Calculated properties

[r²SCAN] Ti6VSb2 (P-62m), Pb substituting for Sb, 1 in 6: lattice constant a = 7.307 Å, cell length c = 3.514 Å, avg. dopant–NN distance (9 neighbors) = 2.898 Å, relative change in volume per atom = 0.733 %
[HSE06] ordered Cd0.75Hg0.25As2 (C222, #21) (remark: doubtful: it includes the strain energy of another functional's geometry): mixing enthalpy with respect to I4122 CdAs2 and I4122 HgAs2 = 2.040 meV per atom
[LDA] KInS (potassium indium sulfide) (Cmcm, #63), (001) surface plane, 9.0 Å thick film: calculated direct band gap = 1.320 eV
[PBEsol] Rb2Ni3S4 (Fmmm), (110) surface, 7.5 Å film: maximum spin magnetic moment on a single atom = 0.462 μ_B
[r2SCAN+SOC] YRuSi (yttrium ruthenium silicide) (P4/nmm, #129), (100) surface plane, 10.4 Å thick film: E_vac − EF = 3.66 eV
[r²SCAN] Sc4AuGa3 (P4/mmm), (110) surface, 7.1 Å film: calculated band gap = 0.00 eV
[HISS] Ta3WC3 (tantalum tungsten carbide) (R3m, #160), (11-20) surface plane, 7.7 Å thick film: near-Fermi-level density of states (DOS, window half-width ≈ 0.2 eV) = 0.314 states/eV per atom
[r²SCAN] Mn2IrCo2NiGa2 (P-4m2, #115), iron replacing cobalt (site 1 of 2), sublattice concentration 1/8: lattice constant a = 4.130 Å, cell length c = 5.790 Å, avg. dopant–NN distance (8 neighbors) = 2.499 Å, relative change in volume per atom = -0.096 %
[r²SCAN] intermetallic Mg4Pd5Au4 (C2/m, #12), mercury replacing gold (site 1 of 2), x_Hg = 25%: lattice constant a = 14.48 Å, b-axis lattice constant = 4.060 Å, cell length c = 10.20 Å, avg. dopant–NN distance (12 neighbors) = 2.929 Å, relative change in volume per atom = 1.784 %
[r²SCAN] intermetallic TaNbWCo9 (Amm2, #38), neutral tungsten antisite on the cobalt site (next to 8 Co, 2 Nb, 1 Ta and 1 W), 24-atom cell, chemical potentials of the pure elements: E_f = 1.35 eV
[WC] potassium hexafluoroarsenate(V) (R-3m, #166), (11-20) surface plane, 15.0 Å thick film: conduction band minimum below the vacuum level = 5.01 eV
[MS-PBEl] TaVMn2Ir2Al2 (P-4m2, #115), neutral iridium antisite on the vanadium site, 32-atom cell, chemical potentials of the pure elements (remark: doubtful: it includes the strain energy of another functional's geometry): E_f = 1.99 eV